{"formula": "La₂GdPb₉", "sg": "#164", "xc": "DFT (PBEsol)", "average volume per atom [A^3/atom]": 28.7}
{"formula": "Al3TaO7", "sg": "C2221", "xc": "HSEsol", "calculated Eg (direct) [eV]": 4.646}